Computed values

Calculations on an O atom (bonded to 1 Ga and 2 Zn; 2.95 Å from the defect) at an O vacancy (charge 0; the missing O was bonded to 1 Ga and 3 Zn; nearest metals Ga at 1.6 Å, Zn at 1.6 Å, Zn at 1.9 Å, Zn at 2.5 Å and Zn at 3.3 Å) in amorphous In-Ga-Zn-O (In:Ga:Zn = 1:3:6) with r2SCAN (remark: not checked against measurements; a learned potential made the glass; with the core hole its sign may differ) yield an initial-state O 1s core-level shift (CLS) from the mean O binding energy in the defect-free film of -0.39 eV and an O 1s BE shift (initial state only, same atom, defective minus pristine) of -0.20 eV.
Calculations on a F–N defect pair (F_O–N_O) in MgO (magnesium monoxide) (most stable configuration of each charge state) with HSE06 (remark: not checked against measurements) yield an Ω_rel at q = 0 of 5.4 Å3, a minimum dE_f/dε over defect orientations for biaxial tensile strain in the (001) plane, charge state 0 of -79 meV/%, a maximum dE_f/dε over defect orientations for biaxial tensile strain in the (001) plane, charge state 0 of -70 meV/%, a rate of change of the formation energy with uniaxial-stress tensile strain along [110], q = 0, lowest value over orientations of -38 meV/% and a strain sensitivity of the defect formation energy under [110] uniaxial tensile stress, signed maximum over orientations (q = 0) of -32 meV/%.
With LDA, we obtain for defective monoclinic ZrO2 (P21/c) containing non-charge-compensated O vacancies, 1.56% of O sites (Zr32O63 cell, energetically most favorable orientation of this phase when held to the polar phase's (001) plane at +2% equibiaxial strain) (remark: not checked against measurements) a shortest pseudocubic lattice parameter of 5.110 Å, an intermediate pseudocubic lattice parameter of 5.117 Å and a long-axis lattice parameter of the pseudocubic cell of 5.317 Å.
With rev-vdW-DF2, we obtain for the reaction iPr-amd* + CH3CH2OH* → HiPr-amd* + CH3CH2O* on Co(0001) (HiPr-amd: N,N'-diisopropylacetamidine, iPr-amd: N,N'-diisopropylacetamidinate) (remark: this method missed its lab check) an activation barrier with respect to the separately adsorbed reactants of 0.19 eV.